Within r²SCAN, a (100)-oriented Sr2GaNbO6 surface (I4/m) is found to have a valence band maximum below the vacuum level of 6.36 eV. Within r²SCAN+rVV10, CdZnPb2As4 (I-4) is found to have a B_0 of 55 GPa. BaCaAg3 (Cmcm) was studied in r²SCAN, where its shear modulus equals 16 GPa and its Young's modulus equals 41 GPa. The (111) surface of Ag2O3 (Fdd2) was studied in r²SCAN, where its γ_surf equals 0.85 J/m^2.